Calculations on Ni2Rh5Ir2 [P-1] with DFT (r2SCAN) yield a saturation magnetisation μ_0M_s of 0.27 T and a spin polarisation P(E_F) of 4 %.